Computed values

## α-cristobalite SiO2(101) with 4.9 Q3 silanols (single Si-OH) per nm², reaction O-Sb(NMe2)2* + H2S → O-Sb(NMe2)(SH)* + HNMe2 (co-reactant's ligand exchange; following O-H* + Sb(NMe2)3 → O-Sb(NMe2)2* + HNMe2; the grafted Sb is bonded to one O of the surface), periodic surface cell, 1.63 nm²
ωB97M-V//r2SCAN+rVV10 results
remark: r2SCAN+rVV10 missed its lab check on barriers
activation barrier from the adsorbed state: 0.45 eV
energy of the transition state above the separated reactants: 0.06 eV
E_b,rev referenced to the adsorbed products: 0.82 eV
overall activation energy, largest rise from any state to a later one, with desorption included: 0.45 eV